First-principles data

gas-phase protolytic ligand exchange between GaF3 and (CH3)2NNH2 forming Ga(CH3N(CH3)NH)F2 and HF by ωB97X-D3(BJ) → Ga-N distance (new bond in the first product) 1.79 Å, Ga-N Mayer bond order (new bond in the first product) 1.23, Hirshfeld charge on the Ga in the first product 0.71 e, H-F distance (new bond in the second product) 0.93 Å, H-F Mayer bond order (new bond in the second product) 0.97
TS2 structure on the Ga–N cleavage pathway of Ga(OH)F(H2O)-NHGa(OH)2(H2O) (a molecular model of GaN) reacting with HCl in water, 3 further explicit waters, etchant at 1 mol/L, its parts already together, a path on which the metal first binds the new group; at this point: Ga-N breaks by B3LYP-D4/C-PCM → Ga-N distance (bond to the leaving group) 3.198 Å, magnitude of the imaginary frequency 63 cm-1